Hf2TaC2N (space group P3m1) / rMS-RPBEl / N(E) within ~0.4 eV of E$_{F}$: 0.264 states/eV per atom
Mg$_{3}$Pt$_{3}$Zn$_{2}$ (space group P6$_{3}$/mcm, no. 193), point defect Ga$_\text{Zn}$, substitution level 1/8 / DFT-HSE06 / N(E) within ~0.4 eV of E$_{F}$: 0.313 states/eV per atom
Co3NiGe8 (space group C2), neutral Co vacancy (site 3 of 3), 36-atom cell / DFT-PBEsol / N(E) within ~0.4 eV of E$_{F}$: 0.364 states/eV per atom
Cu3SbS4 (space group Pmn21), Ge substituting for S (site 3 of 3), 1 in 16 / DFT-HSE06 / N(E) within ~0.4 eV of E$_{F}$: 0.119 states/eV per atom